the reaction Ru(C2H4)F4* → RuF4* + C2H4* on Ru(0001) by rev-vdW-DF2 (remark: this method puts whole depositions too far uphill) => reaction energy at infinite separation of the adsorbed species -0.28 eV
splitting of an adsorbed C₂H₆ molecule into 2 CH₃ adspecies on Mo(321) by r²SCAN+rVV10//rev-vdW-DF2 (remark: not checked against measurements) => reaction energy at infinite separation of the adsorbed species -1.25 eV
CH₃CH₂OH* + O* → CH₃CH₂O* + OH* on W(110) by RPBE//rev-vdW-DF2 (remark: not checked against measurements) => reaction energy at infinite separation of the adsorbed species 0.04 eV
reaction of adsorbed MoO₂Cl₂ with adsorbed H to form adsorbed MoO₂Cl and adsorbed HCl on the Si-terminated (110) facet of Mo₅Si₃ by RPBE//rev-vdW-DF2 (remark: this method puts whole depositions too far uphill) => reaction energy at infinite separation of the adsorbed species 0.74 eV
Si(100)-(2×1)-H with singly H-terminated dimer atoms, reaction Si-H* + MoOCl4 → Si-MoOCl3* + HCl (ligand exchange on a hydrogen-ended surface), A = 1.18 nm² per surface cell by HSE06-D3(BJ)//r²SCAN+rVV10 with a ωB97M-V cluster correction (remark: not checked against measurements) => reaction energy with both reactants and products at infinite separation -0.44 eV, product-complex energy relative to the separated reactants (products adsorbed, not yet desorbed) -0.59 eV, ΔE_des of the gaseous product 0.15 eV
the reaction NH3* → NH2* + H* on Ir(211) by RPBE//rev-vdW-DF2 (remark: not checked against measurements) => reaction energy at infinite separation of the adsorbed species -0.53 eV
Ti(NH)Br(ads) → TiBr(ads) + NH(ads) on mixed-terminated (N/Ti) TiN(100) by rev-vdW-DF2 (remark: this method puts whole depositions too far uphill) => reaction energy at infinite separation of the adsorbed species 2.47 eV
non-crystalline SiO₂ with 4.1 surface OH groups per square nanometer, reaction [C2H3O2]* + Hf(OiPr)4 → OiPr* + [C2H3O2]Hf(OiPr)3 (Hf(OiPr)4 = tetraisopropoxohafnium) at a full inhibitor layer of acetic acid (bound by AcOH + OH* → C2H3O2* + H2O; 3.4 per nm²), A = 1.45 nm² per cell by r²SCAN+rVV10 (remark: not checked against measurements; one patch of a glass that a learned potential made; the slab has a lower form) => reaction energy to the adsorbed products, relative to the separated reactants -1.56 eV, reaction energy to the fully separated products, referenced to the separated reactants -0.27 eV
CH₃C(CH₂)CH₃* → CH₃C(CH)CH₃* + H* on Rh(111) by optB88-vdW//rev-vdW-DF2 (remark: not checked against measurements) => reaction energy at infinite separation of the adsorbed species -0.06 eV